1. baddeleyite (ZrO<sub>2</sub>), Cu<sub>Zr</sub>, charge 0, spin 1/2, about C1 symmetry, nucleus: Zr with 7 O at 2.05 to 2.28 Å, 2.11 Å from the atom with the most spin: r2SCAN on HSE06 geometries (remark: hardly checked against measurements for such a metal; the isotropic part is numerically unsure by about 3 MHz; the isotropic part lacks core polarization; in a test radical the isotropic part was over 25% off the all-electron value) isotropic hyperfine parameter a for zirconium-91 11.8 MHz